First-principles data

Crystal; System; Functional; Remark; Result
freestanding (011)-oriented Hf0.5Zr0.5O2 thin film 8 cation layers thick, cut from the ferroelectric orthorhombic Pca2_1 phase; polar c axis, layer-by-layer Hf/Zr ordering, 5 adsorbed H2O per face per 37 Å² surface unit cell; PBEsol on r2SCAN+rVV10 geometries; "not checked against measurements; includes the effect of the field from its faces' net charge"; "surface excess energy per unit area relative to the parent crystal and gaseous H2O at 0 K, averaged over both sides -0.754 J m-2; E_form from bulk monoclinic P21/c and free molecular H2O at 0 K -165.2 meV per cation"
freestanding (111)-oriented ZrO2 thin film 5 cation layers thick, cut from the ferroelectric orthorhombic Pca2_1 phase; biaxially strained by +1.5%, bare surfaces, polar axis [001]; LDA on r2SCAN+rVV10 geometries; "not checked against measurements; includes the effect of the field from its faces' net charge"; "(E_slab − N·E_bulk)/(2A), with E_bulk at the same strain as the slab 1.527 J m-2; total energy minus that of the strain-free bulk P21/c structure 526.8 meV per cation"
freestanding (001)-oriented HfO2 thin film 2 cation layers thick, cut from the ferroelectric orthorhombic Pca2_1 phase; polar c axis, bare surfaces, positive and negative faces defined by the polarization before relaxation; one-shot HSE06 on r2SCAN+rVV10 orbitals and geometries; "not checked against measurements; the film left that phase as it relaxed, and what it became depends on the search"; "slab energy in excess of the bulk crystal divided by the total area of both surfaces 1.255 J m-2; E_rel (reference: bulk monoclinic P21/c) 1097.7 meV per cation"